Formula & Space group & System & Method & Remark & Result \\
\hline
hafnium niobium nitride HfNbN2 & P-3m1, #164 & (11-20) facet, 6.0 Å thick layer & r²SCAN & - & density of states within about 0.2 eV of the Fermi level 0.565 states/eV per atom \\
lanthanum yttrium telluride LaYTe6 & Amm2, #38 & ultrathin sheet, 1 layer thick & PBE+D3(BJ) & - & density of states within about 0.2 eV of the Fermi level 0.225 states/eV per atom \\
nickel germanide & - & (100) thin film, thickness ~8 Å, Si replacing the outermost Ge atoms & r²SCAN & - & density of states within about 0.2 eV of the Fermi level 0.469 states/eV per atom \\
Mo-Pt compound MoPt & - & (001) thin film, ~10 Å thick ({10-10} of the parent hexagonal lattice), outermost Pt replaced by Ir & GGA-PBE & - & density of states within about 0.2 eV of the Fermi level 0.810 states/eV per atom \\
NaCl-type hafnium carbide(110) slab & - & 4.9 Å thick layer & GGA-PBE & - & density of states within about 0.2 eV of the Fermi level 0.473 states/eV per atom \\
Ni-Fe compound NiFe & R-3m, #166 & (10-10) facet, 5.7 Å thick layer & LDA & - & density of states within about 0.2 eV of the Fermi level 1.161 states/eV per atom; spin polarisation near the Fermi level -70.21 %; largest spin moment on one atom 2.956 μB \\
L10 CuNi(110) slab & - & 5.2 Å thick layer & GGA-PBEsol & - & density of states within about 0.2 eV of the Fermi level 1.743 states/eV per atom \\
hcp cadmium(10-10) slab & - & 12.7 Å thick layer & WC & doubtful & density of states within about 0.2 eV of the Fermi level 0.383 states/eV per atom \\
CSi3 & P3m1, #156 & - & GGA-PBEsol & - & density of states within about 0.2 eV of the Fermi level 0.246 states/eV per atom; mean Fermi velocity 5.515 10⁵ m/s \\
Ta2Nb2CN3 & C2/m & (010) surface, 7.5 Å film & r²SCAN & - & density of states within about 0.2 eV of the Fermi level 0.552 states/eV per atom \\
ordered FeTe0.5Se0.5 & R-3m, #166 & - & RPBE & doubtful & density of states within about 0.2 eV of the Fermi level 1.210 states/eV per atom; mean Fermi velocity 2.216 10⁵ m/s \\
Ti-Ta-Al compound Ti2TaAl3 & Pmmm, #47 & (110) facet, 4.6 Å thick layer & RPBE & - & density of states within about 0.2 eV of the Fermi level 1.346 states/eV per atom \\
Pd-Mg compound PdMg3 & Pm-3m, #221 & (111) facet, 12.0 Å thick layer & LDA & doubtful & density of states within about 0.2 eV of the Fermi level 0.438 states/eV per atom \\
titanium monoselenide & P63/mmc, #194 & - & rev-vdW-DF2 & - & density of states within about 0.2 eV of the Fermi level 0.584 states/eV per atom; mean Fermi velocity 2.653 10⁵ m/s \\
4H-silver(0001) slab & P63/mmc, #194 & 7.0 Å thick layer & r²SCAN & - & density of states within about 0.2 eV of the Fermi level 0.286 states/eV per atom \\
Ti3Cu2Al & Pmmn & (010) surface, 16.7 Å film & r²SCAN & - & density of states within about 0.2 eV of the Fermi level 0.679 states/eV per atom \\